First-principles data

According to r²SCAN with HSE06 band edges, a Si vacancy in cadmium silicon phosphide chalcopyrite (in the growth environment that most promotes this defect) has an E_form at the VBM (q = +2) of 0.94 eV, an E_form at the VBM (q = +1) of 1.58 eV, an E_form at the VBM (q = 0) of 2.21 eV, an E_form at the VBM (q = -1) of 4.07 eV, an E_form at the VBM (q = -3) of 7.59 eV and an E_form at the VBM (q = -4) of 9.41 eV.

At the r²SCAN level, a (102) slab of LaRhAl6 [P4/mmm] (top layer Al, then 2 Al) shows a γ_surf of 1.22 J m⁻².

According to HSE06, the Al–Li complex (Al_{Zn}–Li_{Zn}) in wurtzite zinc oxide (remark: a level of Li_Zn(0) may be missing; Li_Zn probably holds its hole too weakly here) has a complex binding energy (> 0 is attractive) for Fermi energy at the valence band edge of 0.42 eV and a complex binding energy (> 0 is attractive) for neutral defects of 2.95 eV.

At the r²SCAN+U level, the (010) surface of columbite-type NiV2O6 [Pbcn] (ending in 2 O over 4 O) shows a magnetization integrated within the sphere around each topmost Ni atom of 1.63 μB.

At the r²SCAN+rVV10 level, AlSe (aluminum monoselenide) [P-6m2] shows an exfoliation energy of 14.3 meV/Å^2, an exfoliation energy of 44 meV atom⁻¹, an ionisation energy of the monolayer of 6.07 eV and an electron affinity of an isolated layer of 3.78 eV.

At the r²SCAN level, a randomly substituted solid solution of Ge0.738Ti0.262O2 [P42/mnm] shows a volume per atom of 9.6 Å³ per atom.

According to r²SCAN, a (100) slab of FeCo5Al6 [Cmmm] (top layer FeCo5Al6, then FeCo5Al6) has a vacuum work function of 4.83 eV.

According to r²SCAN, the (100) surface of CaCr2Al20 [Fd-3m] (ending in 4 Al over Al and, on the other side, ending in 2 Al over CaAl4) has a mean surface energy γ of 1.08 J m⁻² and a mean surface stress (fxx + fyy)/2 (tension positive) of 2.4 N/m.

According to r²SCAN, a (110) slab of LaBiAl2O6 [Imm2] (top layer Bi0.5O1.5 (out of BiO2), then Al, from the bulk band edges) has an EA of 2.86 eV.

According to r²SCAN, a (001) slab of HoRh2Si2 [I4/mmm] (top layer half a layer of Ho, then Si) has a γ_surf of 1.78 J m⁻².

At the r²SCAN with HSE06 band edges level, Zr at the La position in La3YO6 [R-3] shows a N_unpaired (q = +1) of 0.00, a N_unpaired (q = 0) of 1 and a N_unpaired (q = -1) of 0.00.

According to r²SCAN, the (101) surface of BeGeN2 [I-42d] (ending in half a plane of N over Be) has a vacuum work function of 6.24 eV.

According to r²SCAN+U+rVV10, YFeF6 [C2/m] has a calculated monolayer band gap of 3.98 eV and a calculated lowest single-layer direct bandgap of 3.98 eV.

At the DD-RSH-CAM level, an Ag vacancy in La2AgP2O [C2/m] shows a (0/-) thermodynamic transition level above the valence band edge of 0.01 eV and a (0/-) thermodynamic transition level below the conduction band edge of 0.50 eV.

At the r²SCAN level, an isolated Au solute atom in Ti2AlN [P63/mmc] (remark: it replaces Al) shows a ΔH_sol at saturation of 0.11 eV and a relaxation volume ΔV_rel of 1.8 Å³ per solute atom.

According to r²SCAN+U, a (11-20) slab of LiMnFeF6 [P321] (top layer half a layer of F, then Li2F2, from the bulk band edges) has an IP of 7.41 eV.